Simulation summary

Calculations on an Ir-for-Ga substitution in ordered Ga₀.₇₅Al₀.₂₅P [P4̄3m] (alloy with ordered site occupancies) with DFT (r2SCAN) (remark: this charge state isn't settled) yield a net atomic charge of Ir from Bader analysis, defect charge state 0 of -0.18 e, a net atomic charge of Ir from Bader analysis, defect charge state -1 of -0.19 e and a net atomic charge of Ir from Bader analysis, defect charge state -2 of -0.32 e.